Calculated properties

a free-standing (001) film of 6 cation layers cut from monoclinic (P21/c) HfO2, 2×1 cell, bare, doped with 2 Gd for Hf and 1 O vacancy per 53 Å² cell, dopants in the outermost cation layer; LDA on r²SCAN+rVV10 geometries (remark: the same calculation in r2SCAN+rVV10 missed its lab check; includes a lasting rearrangement of the host; the doped film is only metastable with the dopants in the middle); segregation energy from the film's middle (negative if favorable) -1.286 eV per Gd